[DFT (PBE)] Fe2K3Si2O8 (space group No. 81): net moment = 0.00 μB/atom